Simulation summary

Formula & System & Functional & Remark & Ge dissolution energy from rutile-phase GeO$_{2}$, with monoclinic ZrO$_{2}$ as by-product [eV per Ge] & Change in vacuum-level offset upon doping (face nearer the dopants minus far face) [eV] \\
\hline
unsupported 6-cation-layer ZrO$_{2}$ (001) slab cleaved from the antipolar Pbca phase & Miller indices referred to the 10.1 × 5.3 × 5.1 Å cell, unpassivated, 1 Ge_Zr per 53 Å² surface cell, dopants in the second cation layer & r2SCAN on r2SCAN+rVV10 geometries & not checked against measurements & 0.323 & 0.97 \\